DFT results

At the r²SCAN+rVV10 with HSE06 band edges level, the Fe<sub>As</sub> defect in InAsS<sub>3</sub> [Pnma, no. 62] (in the growth environment that most promotes this defect) shows a defect formation energy at the valence band maximum (q = +3) of 0.31 eV, a defect formation energy at the valence band maximum (q = +2) of 0.26 eV, a defect formation energy at the valence band maximum (q = +1) of 0.55 eV, a defect formation energy at the valence band maximum (q = 0) of 1.18 eV and a defect formation energy at the valence band maximum (q = -1) of 2.38 eV.

At the r²SCAN with HSE06 band edges level, interstitial H in RuIn3 [P42/mnm] (in the growth that favours it most) shows a defect formation energy at the valence band maximum (q = +1) of 0.57 eV, a defect formation energy at the valence band maximum (q = 0) of 1.12 eV and a defect formation energy at the valence band maximum (q = -1) of 1.83 eV.

According to r²SCAN with HSE06 band edges, the Cu<sub>Mg</sub> defect in VMgCuO<sub>4</sub> [Cmcm, no. 63] (in the growth environment that most promotes this defect) has a defect formation energy at the valence band maximum (q = +1) of 0.34 eV, a defect formation energy at the valence band maximum (q = 0) of 0.17 eV and a defect formation energy at the valence band maximum (q = -1) of 1.49 eV.

According to r²SCAN with HSE06 band edges, the Al<sub>Ge</sub> defect in GeSe<sub>2</sub>O<sub>6</sub> [P2<sub>1</sub>/c, no. 14] (in the growth environment that most promotes this defect) has a defect formation energy at the valence band maximum (q = +2) of 0.73 eV, a defect formation energy at the valence band maximum (q = 0) of 1.20 eV and a defect formation energy at the valence band maximum (q = -1) of 2.66 eV.